{"formula": "GeS (100) [Pnma]/BeTe (110) [F-43m] interface", "xc": "r²SCAN+rVV10", "W_sep [J/m^2]": 0.247, "shortest interatomic distance across the interface [Å]": 3.45, "interfacial dipole [eV]": 0.160}
{"formula": "In (001) [I4/mmm]/V5Si3 (100) [I4/mcm] interface", "xc": "r²SCAN+rVV10", "W_sep [J/m^2]": 2.88, "shortest interatomic distance across the interface [Å]": 2.73, "contact potential difference Φ(film) − Φ(substrate) [eV]": 0.360}